First-principles data

According to r2SCAN, Sc₃Ti₃C₅ (space group No. 8) has a shear modulus of elasticity of 127 GPa and a Young's modulus of 299 GPa.
According to r2SCAN, CaAl₂GeO₆ (space group No. 2) has a shear modulus of elasticity of 78 GPa and a Young's modulus of 198 GPa.